{"compound": "C in place of one Si atom 3.1 Å below the Si-terminated PtSi(011) surface", "system": "axes b < a < c, C relaxes off the site", "method": "rev-vdW-DF2", "remark": "this method missed its lab check on pure metals", "substitution energy of C for Si (C referenced to gas-phase CH₄ minus 2 H₂, Si to solid Si) [eV]": 5.04, "segregation energy relative to the equivalent site 5.1 Å below the surface (negative if this site is favored) [eV]": 0.09}